First-principles data

At the HSE level, missing O atom with 2 F atoms added, near the boundary of amorphous Al₂O₃ on amorphous InGaZn₄O₇ (0.2 Å from interface 2 on the amorphous InGaZn₄O₇ side) (remark: one site in one model; a lower structure may be missing; not checked against measurements) shows a binding energy (positive if bound) relative to 2 separate atoms of interstitial F 7.0 Å into the amorphous InGaZn4O7 (Fermi level at the VBM of amorphous InGaZn4O7) of 1.67 eV and a binding energy (positive if bound) relative to 2 separate atoms of interstitial F 7.0 Å into the amorphous InGaZn4O7 (Fermi level at mid-gap of amorphous InGaZn4O7) of 1.67 eV.